DFT results

Formula & Symmetry & System & Theory & Result \\
\hline
AlB4P3As2 & R3m & neutral Al vacancy, 70-atom cell, from the pure elements & r2SCAN & formation energy 0.74 eV \\
Ta4CoP & I422 & neutral P vacancy, 24-atom cell, from the pure elements & r2SCAN & formation energy 5.74 eV \\
12H-CdI$_2$ & P-3m1, No. 164 & ultrathin sheet, 1-layer slab & r²SCAN+D3(BJ) & E$_{vac}$ − E$_{VBM}$ 6.64 eV \\
Y$_2$HfZrZn$_{12}$ & P-6m2, No. 187 & - & r2SCAN & ΔH$_f$ -0.30 eV/atom \\